## (101) surface of α-cristobalite SiO₂ with 4.9 Q³ silanols/nm², gain peak (mostly the O-H stretch of OH bonded to Hf and Si) in the infrared difference spectrum (after less before, reacting groups only, field normal to the surface, 20 cm-1 line width) of the step Hf-O-H* + Hf(NMe2)4 → Hf-O-Hf(NMe2)3* + HNMe2 (earlier: HfCl4 binds at O-H and loses Cl as HCl, then H2O replaces the grafted group's Cl with OH, releasing HCl (three times)), 1.6 nm² cell
r2SCAN+rVV10 results
remark: such values missed their lab check in r2SCAN+rVV10; the product may have lower forms
harmonic wavenumber: 3603 cm-1

## monoclinic HfO2 in P21/c, Mg on Hf's site next to S on O's site, charge +2, at a 3-fold site of O, C1 symmetry, local vibrational mode: the highest of 2, mainly a stretch of O-S
RPBE at r2SCAN's lattice results
remark: its lab check passed, but had no case like this
harmonic wavenumber: 905 cm-1

## Ru(0001) (clean), band of the antisymmetric N-C stretch of CH3 bonded to N (mixed with the rock of CH3 bonded to N; one mode per cell) at the reacting site before the step NMe2* → NMe* + CH3* (earlier: NMe2 is adsorbed alone), 1.0 nm² cell
r2SCAN+rVV10 results
remark: such values missed their lab check in r2SCAN+rVV10
harmonic wavenumber: 1133 cm-1

## β-phase Si₃N₄ (0001) surface with areal densities of 6.0 NH₂/nm² and 6.0 NH/nm², band of the scissor of NH2 bonded to Hf and Si (mixed with the scissor of NH2 bonded to Hf; scissor of NH2 bonded to Si; 2 modes per cell) at the reacting site after the step N-HfCl(NH2)2* + NH3 → N-Hf(NH2)3* + HCl (earlier: HfCl4 binds at N-H and loses Cl as HCl, then NH3 replaces the grafted group's Cl with NH2, releasing HCl (twice)), 1.5 nm² cell
rev-vdW-DF2 results
remark: such values missed their lab check in r2SCAN+rVV10; the product may have lower forms
harmonic wavenumber (intensity-weighted mean): 1527 cm-1

## hydroxylated α-Al2O3(0001), with 15.3 bridging OH per nm², band of the bend of OH bonded to two Al and Hf (mixed with the bend of OH bonded to two Al; the higher in wavenumber of 2 such; one mode per cell) at the reacting site before the step O-H* + (O)2HfCl2* → (O)3HfCl* + HCl (earlier: HfCl4 binds at O-H and loses Cl as HCl, then the grafted group loses Cl as HCl to another O-H), 1.4 nm² cell
GGA-PBEsol results
remark: such values missed their lab check in r2SCAN+rVV10
harmonic wavenumber: 822 cm-1

## amorphous InGaZnO₄ with a surface OH density of 6.9 nm⁻², band of the bend of OH bonded to Ga (one mode per cell) at the reacting site before the step O-SiH2(NHtBu)* + H2O → O-SiH2(OH)* + tBuNH2 (earlier: SiH2(NHtBu)2 binds at O-H and loses NHtBu as tBuNH2), 1.2 nm² cell
GGA-PBEsol results
remark: such values missed their lab check in r2SCAN+rVV10; one small patch, and a learned potential made the glass
harmonic wavenumber: 843 cm-1

## wurtzite GaN in P63mc, Mg on Ga's site next to Mn on Ga's site, charge -1, Cs symmetry, local vibrational mode: the 2nd highest of 4, in a phonon gap
PBEsol at r2SCAN's lattice results
remark: its lab check passed, but had no case like this
harmonic wavenumber: 359 cm-1